First-principles data

silicon (111) surface terminated with one OH group per outermost atom, band of the Si-O stretch of OH bonded to Si (the higher in wavenumber of 2 such; one mode per cell) at the reacting site before the step O-H* + HfCl4 → O-HfCl3* + HCl, computational cell 1.2 nm² in area | r2SCAN+rVV10 (remark: an idealized termination) | mean length of the bonds involved in the stretch: 1.672 angstrom | axial component of the bond's Cartesian interatomic force constant: 22.7 eV/Å²
bare Al(111) slab, F atom (bonded to Al of the surface) of the adsorbed product of the step WF6 → WF5* + F*, coverage = 0.91/nm2 | PBEsol ΔSCF on r2SCAN+rVV10 geometries (remark: its lab check passed, but had no case like this; the product may have lower forms) | E_B(F 1s) (E_F = 0, calibrated to one experimental line): 683.76 eV
NiSi (space group Pnma), free-standing 0.84 nm thick (001) film, 12 atomic layers, both faces Si-terminated and cut 0.59 Å above the next Ni layer, 300 K, current along [100] | PBEsol on rescaled r2SCAN geometries (remark: not checked against measurements; run without spin, though it may be magnetic) | conductance per unit width in the ballistic limit (Fermi energy shifted by +0.1 eV): 5.60 G₀/nm
α-cristobalite SiO2(101) surface with 4.9 single silanol groups per nm², C atom (in a molecule with no bond to the surface; bonded to 3 H and Si; one of 3 alike) of intact adsorbed SiMe3(NH2), coverage = 0.61/nm2 | HSE06 ΔSCF on r2SCAN+rVV10 geometries (remark: not checked against measurements) | core-level C 1s binding-energy shift (relative to C bonded to 3 H and Si in gaseous SiMe3(NH2)): 0.01 eV
bulk AlSb (F-43m) in which 1.56% of the aluminum sites are occupied by magnesium (impurity density 2.7×10²⁰ cm⁻³), without spin-orbit coupling, r2SCAN+rVV10 cell size and shape kept as before doping, periodically spaced neutral dopants | TASK on r2SCAN geometries (remark: not checked against measurements) | hole Fermi energy E_v − E_F of the undoped host at equal hole density in the rigid-band approximation: 0.115 eV | density of states at E_F with the host bands unperturbed and E_F shifted to give the same hole concentration: 3.5e+21 per eV per cm³
O3* → O2* + O* on Ru(0001) precovered with 2.9 PF3/nm², slab area 1.02 × 10⁻¹⁴ cm² per cell | harmonic transition-state theory on optB88-vdW//rev-vdW-DF2 (remark: the same calculation in rev-vdW-DF2 missed its lab check on clean surfaces' barriers; an adsorbed state may be short-lived; no saddle was found on the path) | base-10 logarithm of the per-site reverse rate constant in s⁻¹ at 300 °C and unit coverages: -41.3
(111) surface of iridium with 25% of its fcc hollows occupied by oxygen in a 2×2 superstructure, Cl atom (bonded to Nb, and to Ir of the surface; one of 2 alike) of intact adsorbed NbCl5, coverage = 0.98/nm2 | r2SCAN ΔSCF on r2SCAN+rVV10 geometries (remark: not checked against measurements; partly dissociated, with a bond stretched by over 18%; at best metastable, as a reacted form is lower; a bond of the surface opens) | ΔE_B(Cl 2p3/2) + Φ(adsorbate-free surface), relative to the average over 5 Cl bonded to Nb in gaseous NbCl5: -2.38 eV | initial-state part of the Cl 2p3/2 shift (relative to Cl bonded to Nb in gaseous NbCl5, a mean over 5 such atoms, after adding the adsorbate-free surface's work function): -0.13 eV | final-state (screening) part of the Cl 2p3/2 shift (relative to Cl bonded to Nb in gaseous NbCl5, a mean over 5 such atoms, after adding the adsorbate-free surface's work function): -2.25 eV
clean α-Al2O3(0001) slab, surface Al atom (bonded to 3 O, and to Cl of the adsorbate; 0.4 Å above the adsorbate-free surface's top heavy atom; Al-O 1.69 to 1.84 Å, Al-adsorbate Cl 2.28 Å; one of 2 alike) beside the adsorbed product of the step SiCl3* → SiCl2* + Cl* (earlier: Si2Cl6 dissociates at its bond to SiCl3; SiCl3 = trichlorosilyl), coverage = 0.73/nm2 | PBEsol ΔSCF on r2SCAN+rVV10 geometries (remark: its lab check passed, but had no case like this; the product may have lower forms) | Al 2p3/2 chemical shift referenced to the substrate's own Al 2p3/2 line: 0.89 eV
Hf(CH3O)(CH3) on Si-terminated HfSi(210) (b < c < a setting) | rev-vdW-DF2 | length of the C–O bond in the adsorbed state: 1.43 angstrom
Ru-for-W substitution at the (103)[010] symmetric tilt grain boundary in WSi2 with the C11b structure, one segregated atom for every 1.00 nm² of boundary | RPBE (remark: not checked against measurements) | solute-induced change in the work of separation per solute atom in the Rice-Wang model, lowest-energy site on either fracture surface (negative = embrittling): -1.43 eV
WC (space group P-6m2), Cd diffusion by exchange with a vacancy, C-site substitutional–vacancy pair, vacancy also on the C site | optB86b-vdW on r2SCAN geometries (remark: the same calculation in r2SCAN missed its lab check; an upper bound) | Q at fixed vacancy concentration: 2.41 eV
rutile-phase TiO2 doped substitutionally with 1 Pb in place of Ti and interstitially with 2 H per 16 formula units, space group P1, fully optimized lattice, most stable atomic arrangement found | HSE06 on r2SCAN+rVV10 geometries (remark: not checked against measurements; the rutile cell can't hold a distortion that may lower it) | calculated bandgap energy: 1.84 eV
HfB2 (space group P6/mmm), Be-on-Hf substitution (BeHf) | optB86b-vdW on r2SCAN geometries (remark: not checked against measurements; may not be converged with the cell's size) | heat of solution of beryllium (references: bulk Be and bulk Hf): 4.27 eV
hydroxyl-covered m-HfO2(-111) with terminal OH at 2.3/nm², bridging OH at 2.3/nm² and H2O at 2.3/nm², Br atom (bonded to Hf of the surface; accepting 2 H bonds from O) of reacted HBr (split into Br (on Hf) and H (on O)), coverage = 0.76/nm2 | r2SCAN ΔSCF on r2SCAN+rVV10 geometries (remark: its lab check passed, but had no case like this; other products may be lower) | Br 3d5/2 core ionization energy (relative to the vacuum level of the surface with no adsorbate, calibrated using one experimental peak): 73.30 eV
Ge4Se3S (space group P-1), B-on-S substitution (BS), ordered alloy | HSE06 hybrid DFT (remark: a charge may not be stable; a further charge may be stable) | most positive stable charge: 3 e
CdF2(111), ligand transfer F* + SiHCl(CH3)2 → Cl* + SiHF(CH3)2, which hands Cl to a top Cd atom (originally bonded to 7 F), 1.50 nm² cell | transition-state theory on ωB97M-V//r2SCAN+rVV10 (remark: r2SCAN+rVV10 missed its lab check on barriers) | log10 of the gas-surface reaction rate per open site in s⁻¹ at 1 Torr and 150 °C, gas phase as the initial state: 2.9 | log10 of the gas-surface reaction rate per open site in s⁻¹ at 1 Torr and 250 °C, gas phase as the initial state: 2.5 | log10 of the gas-surface reaction rate per open site in s⁻¹ at 1 Torr and 350 °C, gas phase as the initial state: 2.3 | log10(k/s⁻¹) from the adsorbed state at 150 °C: 8.8 | log10(k/s⁻¹) from the adsorbed state at 250 °C: 9.4 | log10(k/s⁻¹) from the adsorbed state at 350 °C: 9.8